Computed values

AsCdSbSi (I212121) by DFT (r2SCAN) → volume 27.1 Å³ per atom
AgAl4CuPt2 (Pmm2) by EAM (force field) → volume 15.2 Å³ per atom
HInKSb (R3m) by DFT (r2SCAN) → volume 29.3 Å³ per atom
Sc4SbTe3S (Cm) by PET-OMat-S (machine-learned potential) → volume 26.2 Å³ per atom